Calculated properties

With rVV10, we obtain for a nanosheet of tetragonal Nb3Se2 (No. 139) (1 layer) a cleavage energy of 0.5 J/m². Calculations on a nanosheet of monoclinic Ga4TeS3 (No. 8) (1 layer) with HSE06+D3 yield a cleavage energy of 0.2 J/m². Calculations on a nanosheet of monoclinic HfZrSSe3 (No. 8) (3 layers) with r²SCAN+D3(BJ) yield a cleavage energy of 0.3 J/m². Calculations on a nanosheet of monoclinic bismuth diselenide (No. 12) (2 layers) with r²SCAN+D3(BJ) yield a cleavage energy of 0.5 J/m². Calculations on a nanosheet of trigonal Pb2Bi2S5 (No. 164) (1 layer) with rev-vdW-DF2 yield a cleavage energy of 0.3 J/m². With PET-OMAD-S+D3(BJ) (machine-learned potential), we obtain for a sheet of AlCl3 (R-3) (4 layers) a cleavage energy of 0.3 J/m². With rVV10, we obtain for a nanosheet of monoclinic MnNb2S6 (No. 12) (1 layer) (remark: not the ground state) a cleavage energy of 0.4 J/m². Calculations on a sheet of Ta2CSb2 (R-3m) (3 layers) with r²SCAN+D3(BJ) (remark: doubtful) yield a cleavage energy of 0.4 J/m².